## T-phase (P42/nmc) Hf₀.₅Zr₀.₅O₂ (101) film with 6 layers of metal ions and vacuum on both sides, indexed on a 3.6 × 3.6 × 5.2 Å cell, Hf and Zr in alternate planes, with 2 H2O taken up on each face, doped with 1 Ge for Hf per 45 Å² cell, dopants in the middle layers
LDA on r2SCAN+rVV10 geometries results
remark: not checked against measurements
solution energy (taking up rutile GeO2 and giving off monoclinic HfO2): 0.140 eV per Ge

## C (Fd-3m), Al on C's site next to Be on C's site, charge +1, spin 1, about C3v symmetry, nucleus: C with 4 C at 1.52 to 1.55 Å, 1.52 Å from the atom with the most spin, mean of 6 alike
HSE06 results
principal ¹³C hyperfine value (smallest in size): 0.92 MHz
principal ¹³C hyperfine value (middle in size): -4.29 MHz
principal ¹³C hyperfine value (largest in size): -5.28 MHz
core-polarization part of the isotropic ¹³C hyperfine coupling: -1.46 MHz

## the reaction HfH(NH2)CpCl2* → Hf(NH2)CpCl2* + H* on Hf/N-terminated HfN(100)
optB88-vdW//rev-vdW-DF2 results
remark: this method puts whole depositions too far uphill
reaction energy (each species adsorbed separately): 0.26 eV

## reconstructed bare monoclinic HfO₂(001) with O then replaced by S at 8.5 per nm², recoil ejection of HfS4 from the surface, kick along the outward normal to the group HfS4 as a whole with ligands that it shared with its neighbours, which has 2 Hf-O and 7 S-Hf bonds to the surface and whose Hf lies 1.38 Å below the highest atom, 1.06 nm² cell at 0 K, one trajectory after a recoil of 17.59 eV, the departing fragment being the kicked atoms with any ligands that hung on them, less any that have broken away
r2SCAN molecular dynamics results
magnetic moment within the departing fragment's atomic spheres (at 16.07 fs): 0.00 μB
magnetic moment within the departing fragment's atomic spheres (at 35.16 fs): 0.00 μB
magnetic moment within the departing fragment's atomic spheres (at 57.25 fs): 0.00 μB
magnetic moment within the departing fragment's atomic spheres (at 86.79 fs): 0.00 μB
magnetic moment within the departing fragment's atomic spheres (at 119.79 fs): 0.00 μB
magnetic moment within the departing fragment's atomic spheres (at 140.79 fs): 0.00 μB

## clean β-Ga₂O₃(010) surface, reaction GaCl3(CH3CN)2* + 3 H* (on O) → Ga vacancy holding 3 H + GaCl3(CH3CN)2(g) at a top Ga atom (originally bonded to 3 O), 1.37 nm² cell
ωB97M-V//r2SCAN+rVV10 results
remark: not checked against measurements; a state may be metastable; the surface is metastable, as it has a lower form
desorption energy of the etch product: 3.48 eV

## polar orthorhombic (Pca21) Hf0.5Zr0.5O2 with Tb on 18.8% of the cation sites and compensating vacancies on 4.69% of the O sites, stress-free, one quasi-random Hf13Zr13Tb6O61 cell
r²SCAN results
remark: not checked against measurements; the polar phase is strongly distorted; a more distorted form of the stress-free polar phase is lower
lattice constant a: 5.265 Å
lattice constant b: 5.147 Å
lattice constant c: 5.159 Å

## TaN (Fm-3m), free-standing 1.1 nm thick (100) film, 5 atomic layers, 300 K, current along [001]
r²SCAN results
remark: not checked against measurements
ballistic conductance per width (Fermi level shifted by -0.2 eV): 11.9 G₀/nm
ballistic conductance per width (Fermi level shifted by -0.1 eV): 13.1 G₀/nm
ballistic conductance per width (Fermi level shifted by +0.1 eV): 14.5 G₀/nm
ballistic conductance per width (Fermi level shifted by +0.2 eV): 14.5 G₀/nm

## α-quartz-type SiO₂(101̄0) with a vicinal silanol density of 7.6 per nm², C atom (in C5H16NSi, which has no bond to the surface; bonded to 3 H and N; one of 2 alike) of reacted SiMe3(NMe2) (turned into C5H16NSi (with H from the slab, with no bond to the surface)), coverage 0.76 per nm²
PBEsol ΔSCF on r2SCAN+rVV10 geometries results
remark: its lab check passed, but had no case like this; other products may be lower
core-level C 1s binding energy (from the vacuum level of the adsorbate-free surface, calibrated to one measured line): 292.05 eV

## initially bare W(110), after adding 14.2 O per nm², one impact of a neutral 25 eV Ar atom, incident along the normal, aimed at a point 0.1 Å from the highest W atom, on a line that passes 1.59 Å from O 1.2 Å above the top and 1.61 Å from O 1.2 Å above the top, slab at 0 K, depths below the host's highest atom, negative above it
r2SCAN molecular dynamics results
remark: one trajectory, not a mean
gain in potential energy (at 44.3 fs): 7.36 eV
gain in potential energy (at 54.9 fs): 9.98 eV
gain in potential energy (at 65.2 fs): 12.36 eV
gain in potential energy (at 75.4 fs): 10.04 eV
gain in potential energy (at 116.7 fs): 10.68 eV
gain in potential energy (at 323.9 fs): 7.90 eV

## gaseous NF, name: nitrogen monofluoride
binary-encounter-Bethe (BEB) theory on G0W0 levels//ωB97X-D3(BJ) results
remark: not checked against measurements
total electron-impact ionization cross section at 200 eV: 2.56 Å²
total electron-impact ionization cross section at 500 eV: 1.67 Å²
total electron-impact ionization cross section at 1000 eV: 1.06 Å²

## fluorinated monoclinic ZrO₂(1̄11) surface at a F coverage of 18.0 nm⁻², reaction Zr(acnac)* + 3 F* → Zr vacancy + ZrF3(acnac)(g) (acnac = 4-iminopent-2-en-2-olate) at a top Zr atom (originally bonded to 6 F; already out on the surface, 6.4 Å from its lattice site), in a rebuilt form of the surface, 1.33 nm² cell
HSE06-D3(BJ)//r2SCAN+rVV10 results
remark: not checked against measurements; includes a rearrangement of the surface; the surface has many rebuilt forms, and lower ones may exist; the surface is metastable, as it has a lower form
desorption energy of the etch product: 3.30 eV

## C atom in an interstitial position near the boundary between nitrided SiO₂ and 4H-SiC polar faces, 0.6 Å into the amorphous SiO2 from interface 2, the C face, (000-1), of 4H-SiC against nitrided SiO2, bonded to 1 C + 3 Si at charge +2, bonded to 1 C + 2 Si at charge -4
TASK results
remark: one site in one model; includes a wider rearrangement of the stack; its rebonding leaves an atom further out short of a bond; the defect moves or rebonds away from this site; not converged with the cell's size; the same calculation in HSE06 missed its lab check
effective correlation energy U (charge -2): 0.07 eV
effective correlation energy U (charge -3): 0.79 eV

## otherwise clean InN(10-10), reaction NH3(g) + Cl* → NH2* + HCl(g) (exchange with a surface group; the molecule's H atom bonds to the surface group's Cl atom, and the rest of the molecule stays on the surface) at a surface In atom, a neighbouring N bears H, 1.61 nm² cell
rev-vdW-DF2//r2SCAN+rVV10 results
remark: not checked against measurements; a higher saddle may lie on the way; the barrier may be largely the molecule's release from another site; the products lie above the transition state; the saddle covers only part of the step; the saddle may be that of another motion
activation barrier (from the adsorbed state): 1.20 eV
transition-state energy (relative to the separated reactants): -0.37 eV
overall barrier (largest rise from any state to a later one, desorption included): 2.45 eV

## wurtzite aluminum nitride, Y–O complex (YAl–ON), charge 0, spin 1/2, about C1 symmetry, nucleus: Al with 3 N at 1.90 to 1.92 Å and 1 O at 2.01 Å, with the most spin
DD-PBE0 on HSE06 geometries results
remark: this charge is never the stable one
quadrupole coupling eQVzz/h of ²⁷Al: 9.70 MHz
net spin on the atom (in its Voronoi cell): 0.252 electrons

## gaseous AlMe(AsH3), name: (arsine)(methyl)aluminium
binary-encounter-Bethe (BEB) theory on G0W0 levels//ωB97X-D3(BJ) results
remark: not checked against measurements
total electron-impact ionization cross section at 8 eV: 0.284 Å²
total electron-impact ionization cross section at 10 eV: 1.16 Å²
total electron-impact ionization cross section at 12 eV: 2.17 Å²
total electron-impact ionization cross section at 15 eV: 4.18 Å²
total electron-impact ionization cross section at 20 eV: 7.47 Å²
total electron-impact ionization cross section at 30 eV: 11.2 Å²

## non-crystalline In–Ga–Zn oxide with [In]:[Ga]:[Zn] = 1:4:1, O atom (bonded to 1 In and 2 Ga; 3.37 Å from the defect) at an O vacancy holding two H (charge 0; as two H on metals; the missing O was bonded to 1 In, 1 Ga and 2 Zn; nearest metals Zn at 1.9 Å, Zn at 2.0 Å, In at 2.2 Å, Ga at 2.3 Å and Ga at 3.6 Å)
LAK on r2SCAN geometries results
remark: such values missed their lab check; a learned potential made the glass; includes a lasting rearrangement of the glass
quadrupole coupling C_Q of ¹⁷O: 4.99 MHz

## SiH2CH3 adsorbed on Si-terminated MnP-type RhSi(011) (axes b < a < c) precovered with 4.4 PF3 per nm², 1.58 nm² cell
rev-vdW-DF2 results
shortest bond from adsorbate Si to surface Rh: 2.32 Å
shortest bond from adsorbate Si to surface Si: 2.66 Å
shortest bond from adsorbate H to surface Si: 1.66 Å
longest C-H bond length within the adsorbate: 1.10 Å
C-Si bond length within the adsorbate: 1.87 Å
longest Si-H bond length within the adsorbate: 1.72 Å

## Cu3Al (Pmmn), free-standing 0.42 nm thick (100) film, with the a axis shorter than b, 2 atomic layers, 300 K, current along [001]
PBEsol on rescaled r2SCAN geometries results
remark: not checked against measurements
ballistic conductance per width (Fermi level shifted by -0.2 eV): 4.80 G₀/nm
ballistic conductance per width (Fermi level shifted by -0.1 eV): 5.40 G₀/nm
ballistic conductance per width (Fermi level shifted by +0.1 eV): 6.82 G₀/nm
ballistic conductance per width (Fermi level shifted by +0.2 eV): 6.68 G₀/nm

## amorphous In-Zn oxide (In:Zn = 5:1), In atom (bonded to 5 O at 2.05 to 2.22 Å), defect-free, quenched sample 7
LAK on r2SCAN geometries results
remark: such values missed their lab check, which had only other elements; a learned potential made the glass
quadrupole coupling C_Q of ¹¹⁵In: -208 MHz

## theta-aluminum oxide, N–N complex (NO–NO), charge +1, spin 1/2, on the O site with 3 Al at a mean 1.79 Å and the O site with 3 Al at a mean 1.79 Å, about C2h symmetry, nucleus: Al with 4 O at 1.75 to 1.80 Å, 4.56 Å from the atom with the most spin, mean of 4 alike
PBEsol on HSE06 geometries results
remark: this charge is never the stable one; the isotropic part lacks core polarization
isotropic ²⁷Al hyperfine coupling a: 1.61 MHz
axial ²⁷Al hyperfine coupling b (A∥ = a + 2b): 0.37 MHz

## non-crystalline In–Ga–Zn oxide with [In]:[Ga]:[Zn] = 1:1:2, 11 O atoms (those within 4 Å of the defect) at interstitial H (charge -1; as H on metal; nearest metals Zn at 1.6 Å, In at 1.9 Å, Ga at 2.5 Å, Ga at 3.0 Å and Ga at 3.4 Å)
r²SCAN results
remark: not checked against measurements; a learned potential made the glass; usually not the lowest form at this charge; includes a lasting rearrangement of the glass; without the cell's charged background, about 0.2 eV higher per unit of positive charge
mean initial-state O 1s binding-energy shift (relative to the same atoms without the defect): -0.08 eV

## gaseous Ru(CO)(PF3), name: carbonyl(trifluorophosphine)ruthenium
G0W0@ωB97X-D3(BJ)//ωB97X-D3(BJ) results
remark: not checked against measurements; a ground state's spin is unsure
binding energy of occupied level 7 (counted from the highest, with levels of like energy grouped): 15.4 eV
binding energy of occupied level 8 (counted from the highest, with levels of like energy grouped): 15.8 eV
binding energy of occupied level 9 (counted from the highest, with levels of like energy grouped): 17.0 eV
binding energy of occupied level 10 (counted from the highest, with levels of like energy grouped): 18.1 eV
binding energy of occupied level 11 (counted from the highest, with levels of like energy grouped): 18.8 eV
binding energy of occupied level 12 (counted from the highest, with levels of like energy grouped): 22.1 eV

## wurtzite ZnO (P63mc), Co on Zn's site, net spin 4 μB at charge +1 and 3 μB at charge 0
r²SCAN results
remark: from an extrapolated curve; such barriers missed their lab check, and real ones can be far lower
Marcus capture barrier (electron capture at charge +1): 0.00 eV
classical capture barrier from the configuration-coordinate curves (hole capture at charge 0): 0.00 eV
Marcus capture barrier (hole capture at charge 0): 0.00 eV

## zinc-blende ZnS, Cr-on-Zn substitution (CrZn)
DD-RSH-CAM results
remark: this method missed its lab check
highest stable charge: 1 e
lowest stable charge: -1 e

## N vacancy with added H near the interface of Si₃N₄ on the polar faces of GaN, 6.0 Å into the GaN from interface 2, the N face, (000-1), of GaN against Si3N4
r²SCAN results
remark: one site in one model; a metastable level in HSE06; the passivant doesn't stay bonded at the defect; the same calculation in HSE06 missed its lab check
transition level above valence band of GaN (+2/+1): 1.80 eV

## non-crystalline In–Ga–Zn oxide with [In]:[Ga]:[Zn] = 4:1:1, O atom (bonded to 2 In and 2 Ga at 1.84 to 2.48 Å), defect-free, quenched sample 7
r2SCAN with semicore states results
remark: such values missed their lab check; a learned potential made the glass
quadrupole coupling C_Q of ¹⁷O: -3.81 MHz

## wurtzite GaN (P63mc), B on Ga's site next to Mn on Ga's site, in its lowest form at each charge
DD-r2SCAN results
remark: not checked against measurements
relaxation volume (charge -1, Fermi level at the valence band top): -8.5 Å³
relaxation volume (charge -1, Fermi level at the conduction band bottom): -14.6 Å³
slope of the formation energy with tensile biaxial strain in the (001) plane (charge -1, Fermi level at the valence band top): 185 meV/%
slope of the formation energy with tensile strain under uniaxial stress along [100] (charge -1, Fermi level at the valence band top, minimum over orientations): 40 meV/%
slope of the formation energy with tensile strain under uniaxial stress along [100] (charge -1, Fermi level at the valence band top, maximum over orientations): 76 meV/%

## amorphous Zr2Al2O7, reaction Zr-O + H2 → Zr-H + H-O of one molecule with one Zr-O bond, at one 2 Å bond picked for a low product, with the attacked Zr bonded to 6 O, and the leaving O to 3 Zr at angles of 103° and 126° to the bond
r2SCAN on r2SCAN+rVV10 geometries results
remark: barely checked against measurements; a learned potential made the glass; other bonds change too; probably about 0.2 eV too low, to judge by coupled cluster on molecules; the search is unsure in glasses with a metal; the attacked bond doesn't fully break
transition-state energy (relative to the free gas and the empty glass): 1.35 eV

## non-crystalline In–Ga–Zn oxide with [In]:[Ga]:[Zn] = 5:1:6, In atom (with a share of the trapped electrons; neighbours O at 2.12, 2.24, 2.33 and 2.45 Å; nearest metal In at 2.99 Å; 2.13 Å from the defect) at an O vacancy holding one H (charge -1; as H on metal; the missing O was bonded to 4 In; nearest metals In at 1.5 Å, In at 2.1 Å, In at 2.2 Å, In at 2.5 Å and Zn at 3.7 Å)
r²SCAN results
remark: such values missed their lab check, which had only other elements; a learned potential made the glass; it may ionize in a larger cell; metals trap two of the electrons, and in HSE06 such forms are almost never as stable as charge +1
quadrupole coupling C_Q of ¹¹⁵In: -335 MHz
field-gradient asymmetry η: 0.08

## Si₀.₅Ge₀.₅(100) surface with OH on the Si atom and H on the Ge atom of every dimer, on alternating sides of the dimer row, etch step (*Ge)2(*GeH)Si(OH) + HF(g) + HF(g) → (*Ge)(*GeH)SiF(OH) + *GeH + HF(g) (HF breaking the Si-Ge back bond, with a second HF as the proton's relay), at the Si that starts bonded to O at 1.66, Ge at 2.39, Ge at 2.39 and Ge at 2.46 Å, whose 2.39 Å bond breaks, 1.22 nm² cell
r2SCAN+rVV10 results
remark: one random arrangement of the alloy
length of the new Si-F bond in the product: 1.61 Å
length of the new Ge-H bond in the product: 1.54 Å

## 2H-tungsten diselenide (No. 194), H–O complex (Hᵢ–O_Se), 2H polytype, at the measured lattice, charge 0, C3v symmetry, local vibrational mode: the 3rd highest of 4
HSE06 results
harmonic wavenumber (72-site cell, one k-point): 448 cm-1

## β-Ga₂O₃ (C2/m) with substitutional Mn_Ga at a concentration of 3.2×10²¹ cm⁻³ (8.33% of Ga sites), periodic array of neutral dopants, site beside 6 O, at the undoped r2SCAN lattice, site symmetry m, no spin-orbit coupling
HSE06 on r2SCAN geometries results
remark: not checked against measurements; another form is close in energy, and other methods may prefer it
theoretical mean energy of the lowest majority-spin impurity band in the gap (above the valence band edge): 1.22 eV
theoretical bottom of the lowest majority-spin impurity band in the gap (above the valence band edge): 1.07 eV
theoretical top of the lowest majority-spin impurity band in the gap (above the valence band edge): 1.44 eV
filling of the lowest majority-spin impurity band in the gap: 100 %
share on Mn of the lowest majority-spin impurity band in the gap: 46 %
share on Mn's neighbors of the lowest majority-spin impurity band in the gap: 44 %